Computed values

an isolated pair of neutral P and Rb atoms, lowest electronic state found, spin-unrestricted by scalar-relativistic Hartree-Fock (remark: unlike r2SCAN's) -> net unpaired electron count at an internuclear distance of 0.9 Å 4